Calculated properties

Ga(110) [Cmcm] (7.9 Å thick film) was studied in PBEsol, where its surface energy equals 0.51 J/m2. Experiment gives Ga (Cmce) a mean surface energy of 0.767 J/m² (283 to 293 K).
Within r2SCAN, LaCo2 [Fd-3m] (remark: doubtful) is found to have a N(E) within ~0.4 eV of EF of 0.782 states/eV per atom, a spin polarisation in the vicinity of the Fermi level of -43.44 % and a highest spin magnetic moment among all atomic sites of 0.997 μ_B.
Within r2SCAN, ScRu2Bi [Fm-3m] (remark: doubtful) is found to have a mean magnitude of the group velocity on the Fermi surface of 2.549 10⁵ m/s.
Within BEEF-vdW, Hf substituting for Ti in TiRhZn [P-3m1] (1 in 12) (remark: doubtful: it includes the strain energy of another functional's geometry) is found to have a substitutional energy of -0.05 eV.
In at the Cd position (next to 4 Te) in ordered Cd0.4Zn0.6S0.4Te0.6 [Cm] (on 1 of 6 sublattice sites) was studied in r2SCAN+D3(BJ)-ATM (remark: doubtful: the moment doesn't fit the electron count, so bands are partly filled on this k-mesh), where its total spin moment per cell equals 0.778 μ_B and its highest spin magnetic moment among all atomic sites equals 0.156 μ_B.
Within r2SCAN+rVV10, As at the Ge position (6-fold site) in Ni3Ge2 [P2/c] (on 1 of 12 sublattice sites) is found to have a substitutional energy of 0.25 eV.
Within vdW-DF2, a neutral Al vacancy (site 5 of 5) in Ti4CuAl5 [P3m1] (40-atom cell) is found to have a N(E) within ~0.4 eV of EF of 0.823 states/eV per atom.
Within HSE06, Sn at the Mn position (next to 6 Te and 1 Ti) in Mn2TiCrTe6 [R3] (on 1 of 8 sublattice sites) is found to have a N(E) within ~0.4 eV of EF of 0.320 states/eV per atom, a spin polarisation in the vicinity of the Fermi level of 4.63 %, a total spin moment per cell of 6.781 μ_B and a highest spin magnetic moment among all atomic sites of 4.533 μ_B.
Within PBEsol, Zn at the Co position (site 4 of 4) in ordered CoGe0.625Si0.375 [R3] (on 1 of 16 sublattice sites) is found to have a substitutional energy of 1.90 eV.
Ba2Mg3Ag [R-3m] was studied in r2SCAN, where its N(E) within ~0.4 eV of EF equals 0.823 states/eV per atom.
Rb at the Ba position in BaTiBi3 [P6_3/mmc] (on 1 of 6 sublattice sites) was studied in HSE06, where its N(E) within ~0.4 eV of EF equals 0.497 states/eV per atom.
Within LDA, a neutral Si vacancy (site 6 of 6) in SnSi3C2Ge2 [P3m1] (48-atom cell, from the pure elements) (remark: doubtful: it includes the strain energy of another functional's geometry) is found to have a formation energy E_f of 1.71 eV.
Within PBEsol, neutral N at an interstitial site in YNb2Fe2 [I4/mmm] (25-atom simulation cell) is found to have a N(E) within ~0.4 eV of EF of 0.771 states/eV per atom.
Nb2Pd9Bi [P4/mmm] was studied in PBEsol, where its N(E) within ~0.4 eV of EF equals 0.730 states/eV per atom.
Ti3PdNi2(110) [P4/mmm] (7.9 Å thick film) was studied in r2SCAN, where its work function equals 4.08 eV.
Within HISS, LaNiO2 [P4/mmm] is found to have a highest spin magnetic moment among all atomic sites of 1.002 μ_B.
The (110) surface of Ta4Ru5Zn [P4/mmm] (4.5 Å film) was studied in LDA (remark: doubtful), where its N(E) within ~0.2 eV of EF equals 0.729 states/eV per atom.
A neutral H interstitial in TaIr7 [Fm-3m] (32-atom cell, Ir-rich) was studied in OFR2 (remark: doubtful: it includes the strain energy of another functional's geometry), where its formation energy E_f equals 0.79 eV.
A neutral Rh vacancy in RhB [P6_3/mmc] (32-atom simulation cell) was studied in LDA, where its N(E) within ~0.4 eV of EF equals 0.189 states/eV per atom.
Within PET-OMat-S (machine-learned potential), a neutral Sb-on-As antisite defect (5-fold site) in ordered LaIr2Sb0.5As1.5 [P-4m2] (30-atom supercell, referenced to the pure elements) is found to have a formation energy E_f of 0.33 eV.
Within r2SCAN, the (110) surface of MgZrIrIn [F-43m] (4.6 Å film) is found to have a work function of 3.81 eV.
Within r2SCAN, Ti3VC2Sb2 [P3m1] is found to have an enthalpy of formation of -0.71 eV atom⁻¹.
CaZn3Ga(100) [I4mm] (6.3 Å thick film) was studied in HSE06, where its N(E) within ~0.2 eV of EF equals 0.435 states/eV per atom.
Within HSE06, a neutral Sn-on-S antisite defect (next to 1 Cu, 1 In and 2 Sn) in AgCuIn2Sn2S8 [Imm2] (28-atom supercell, referenced to the pure elements) (remark: doubtful: it includes the strain energy of another functional's geometry) is found to have a formation energy E_f of 3.05 eV.
Within PET-OMat-S (machine-learned potential), ZrCuSiP(100) [P4/nmm] (3.6 Å thick film) is found to have a surface energy of 1.51 J/m2.
WPt5 [R32] was studied in SG4, where its N(E) within ~0.4 eV of EF equals 0.878 states/eV per atom.
Within optB88-vdW, ordered AlAs0.5Sb0.5(010) [Pmc2_1] (7.2 Å thick film) is found to have a calculated bandgap energy of 0.84 eV.
TaIr [Pmma] was studied in HSE06, where its calculated bandgap energy equals 0.00 eV.
As substituting for Se (site 4 of 4) in In3Ga5Te4Se4 [Pm] (1 in 8) was studied in rVV10, where its substitutional energy equals 1.09 eV.
A neutral Cd vacancy (site 5 of 5) in Cd5S4Se [Cm] (30-atom cell, from the pure elements) was studied in MACE-MPA-0 (machine-learned potential), where its formation energy E_f equals 2.64 eV.
A neutral Ba vacancy (10-fold site) in Ba3VO5 [I4/mcm] (36-atom simulation cell) was studied in WC, where its total spin moment per cell equals 1.971 μ_B and its highest spin magnetic moment among all atomic sites equals 0.807 μ_B.
V5Se2S2 [C2/m] was studied in r2SCAN+rVV10 (remark: doubtful: it includes the strain energy of another functional's geometry), where its E_mix (ref. V5Se4 and V5S4, both I4/m) equals -3.794 meV per atom.